Compound & Symmetry & Theory & Result \\
\hline
B8BaCu8O24Sr3 & P222, No. 16 & r2SCAN+U & principal component of the electric field gradient at the barium site -4.68 ×10²¹ V/m²; EFG asymmetry parameter η at the Ba site 0.11; magnitude of e²qQ/h at the Ba site 26.7 MHz; Ba NQR frequency ν_NQR (highest line) 13.4 MHz \\
PtV3Zr2 & P6_3/mmc, No. 194 & DFT-r2SCAN & principal component of the electric field gradient at the zirconium site -3.39 ×10²¹ V/m²; EFG asymmetry parameter η at the Zr site 0.11; magnitude of e²qQ/h at the Zr site 14.4 MHz; Zr NQR frequency ν_NQR (highest line) 4.32 MHz; principal component of the electric field gradient at the vanadium site -2.10 ×10²¹ V/m²; EFG asymmetry parameter η at the V site 0.64 \\
Ca5N2Sn3Sr2 & Cmmm, No. 65 & DFT-r2SCAN & CIELAB lightness 69; a* value -4; CIE 1976 b* coordinate 2; C* value in CIELAB color space 5 \\
Co7La3Pd2 & R-3m, No. 166 & DFT-r2SCAN & worst-axis ρ_0λ 163 ×10⁻¹⁶ Ω m²; spin polarization of the current 8 % \\
Sr2ErBiO6 & P21/c & DFT-r2SCAN & formation energy per atom -2.70 eV/atom \\
PRh4Sn3 & Pm, No. 6 & DFT-r2SCAN & Rh 4d projected DOS at the Fermi level (states/eV per Rh atom) 0.46; Sn 5s projected DOS at the Fermi level (states/eV per Sn atom) 0.051; Sn 5p projected DOS at the Fermi level (states/eV per Sn atom) 0.34; P 3p projected DOS at the Fermi level (states/eV per P atom) 0.35 \\
Al8Cr4Pr & I4/mmm, No. 139 & DFT-r2SCAN & elastic modulus c11 226 GPa; elastic modulus c12 28.6 GPa; elastic modulus c13 41.2 GPa; elastic modulus c33 182 GPa; elastic modulus c44 87.2 GPa; elastic modulus c66 70.7 GPa \\
GePdTi & Pnma, No. 62 & DFT-r2SCAN & mean Bader charge on titanium atoms 1.43 e; mean Bader charge on palladium atoms -0.78 e; mean Bader charge on germanium atoms -0.65 e \\